Calculated properties

With DD-r²SCANH with spin-orbit coupling, we obtain for tetragonal niobium vanadium oxide NbVO5 (P4/n) an excess of the smallest direct bandgap over the fundamental bandgap at the DD-r2SCANH level of 0.10 eV.
With r2SCAN, we obtain for a (11-28)-oriented hexagonal zirconium niobium carbide ZrNbC2 surface (P6_3/mmc) an electron work function of 3.5 eV.
Calculations on CeThO4 (R-3m) with HSE06 yield a theoretical minimum vertical gap between the valence and conduction bands of 3.73 eV, a theoretical density of 8.75 g cm⁻³ and an energy relative to competing phases of 12 meV/atom.
With HSE06, we obtain for hexagonal rubidium lithium scandium oxide RbLiSc2O4 (P6_3/mmc) a theoretical minimum vertical gap between the valence and conduction bands of 5.92 eV.
Calculations on monoclinic Ge2Sb2O9 (C2/c) with r2SCAN yield a volume of 10 A^3/atom.
Calculations on tetragonal FeGa(AsO4)2 (I-4) (species: O2) with r²SCAN+U yield an O2 release energy of 3.12 eV per molecule and a mass loss as O2 in the first decomposition step of 2.4 %.
Calculations on rhombohedral GeSi2N4 (R-3) with r2SCAN yield a compression modulus of 236 GPa.
With r2SCAN, we obtain for Lu2O3 (Ia-3) a theoretical density of 9.51 g cm⁻³, an energy relative to competing phases of -601 meV/atom and a cohesive energy of 7.30 eV/atom. As measured, it has a density of 9.41 g/cm³ (cubic, 298 K).